First-principles data

Compound & Space group & System & Theory & Remark & Work function [eV] & measured \\
\hline
Sn$_{4}$Ge$_{3}$ & C2/m & (001) facet, 12.3 Å thick & DFT (PBEsol) & - & 4.14 & - \\
Pt$_{3}$Ge & C2/m & (010) facet, 3.9 Å thick & DFT (PBEsol) & - & 5.27 & - \\
ordered Hf$_{0.5}$Zr$_{0.5}$N & C2/m & (010) facet, 8.0 Å thick & DFT (PBEsol) & - & 3.32 & - \\
GaCuCoAs & Pmn2$_{1}$ & (010) facet, 5.8 Å thick & DFT (PBE) & - & 4.44 & - \\
CoVSi & - & (110)-cut slab, ca. 12 Å thick, in the ordered crystal's own setting, outermost Si sites occupied by Ga & DFT-LDA & doubtful & 4.53 & - \\
rock-salt cerium monosulfide & - & (110) facet, 10.1 Å thick & r2SCAN meta-GGA & - & 2.34 & CeS (phase not stated): work function 3.95 eV (1700 K, thermionic emission) \\
FeB-type TiSi & Pnma & (001) surface, 10.0 Å film & DFT (PBE) & - & 4.08 & - \\
titanium disilicide (TiSi$_{2}$) & - & (001)-cut slab, ≈9 Å thick, Ti → Hf substitution at the outermost Ti sites & DFT (PBEsol) & - & 3.68 & - \\